Simulation summary

formula; symmetry; theory; result
Nb4AsP3; C2; GGA-PBEsol; "ρ 7.028 g/cm³; average nearest-neighbour interatomic distance 2.525 angstrom; a 4.737 angstrom; cell length b 11.36 angstrom; unit cell dimension c 4.737 angstrom; β angle of the conventional unit cell 90.44 deg"
InGaNAs; Pm; GGA-PBE; "ρ 5.913 g/cm³; average nearest-neighbour interatomic distance 2.180 angstrom; a 6.127 angstrom; cell length b 3.706 angstrom; unit cell dimension c 6.769 angstrom; β angle of the conventional unit cell 92.21 deg"
Ti2WSi6; C222; r²SCAN; "ρ 6.029 g/cm³; average nearest-neighbour interatomic distance 2.535 angstrom; a 4.689 angstrom; cell length b 8.119 angstrom; unit cell dimension c 6.484 angstrom; average distance from Si to its 10 nearest neighbors 2.642 angstrom"
ZnCd3O4; P-43m; GGA-PBE; "ρ 6.202 g/cm³; average nearest-neighbour interatomic distance 2.090 angstrom; a 4.999 angstrom; average distance from Zn to its 4 nearest neighbors 2.011 angstrom; average distance from Cd to its 4 nearest neighbors 2.221 angstrom"
Sn2PtSe6; R-3; PBE+D3(BJ); "ρ 7.048 g/cm³; average nearest-neighbour interatomic distance 2.571 angstrom; a 6.602 angstrom; unit cell dimension c 16.97 angstrom; average distance from Pt to its 6 nearest neighbors 2.526 angstrom; average distance from Sn to its 6 nearest neighbors 2.730 angstrom"
ScGa2AlN4; P2/m; GGA-PBEsol; "ρ 5.764 g/cm³; average nearest-neighbour interatomic distance 2.090 angstrom; a 5.163 angstrom; cell length b 3.031 angstrom; unit cell dimension c 5.213 angstrom; β angle of the conventional unit cell 109.2 deg"
Hf3Mo2WN6; P-62m; r²SCAN; "ρ 12.79 g/cm³; average nearest-neighbour interatomic distance 2.176 angstrom; a 5.144 angstrom; unit cell dimension c 5.639 angstrom; average distance from W to its 6 nearest neighbors 2.133 angstrom; average distance from Mo to its 6 nearest neighbors 2.171 angstrom"
LiNb2O5; P2/m; GGA-PBEsol; "ρ 4.709 g/cm³; average nearest-neighbour interatomic distance 2.063 angstrom; average distance from Li to its 12 nearest neighbors 2.788 angstrom"
Co3NiSiGe; Pm; r²SCAN; "ρ 8.497 g/cm³; average nearest-neighbour interatomic distance 2.326 angstrom; a 4.938 angstrom; cell length b 3.748 angstrom; unit cell dimension c 7.102 angstrom; β angle of the conventional unit cell 91.11 deg"
Mg3ZnSi4N8; P1; GGA-PBEsol; "ρ 3.564 g/cm³; average nearest-neighbour interatomic distance 1.824 angstrom; a 5.006 angstrom; cell length b 5.267 angstrom; unit cell dimension c 6.409 angstrom; average distance from Zn to its 4 nearest neighbors 2.056 angstrom"
ZrWN2O2; Pc; GGA-PBEsol; "ρ 8.537 g/cm³; average nearest-neighbour interatomic distance 1.980 angstrom; a 5.027 angstrom; cell length b 5.051 angstrom; unit cell dimension c 5.201 angstrom; β angle of the conventional unit cell 99.23 deg"
Ac4O4Br3Cl; I4mm; r²SCAN; "ρ 7.488 g/cm³; average nearest-neighbour interatomic distance 2.780 angstrom; a 6.073 angstrom; unit cell dimension c 15.00 angstrom; average distance from Cl to its 13 nearest neighbors 3.485 angstrom; average distance from Br to its 13 nearest neighbors 3.510 angstrom"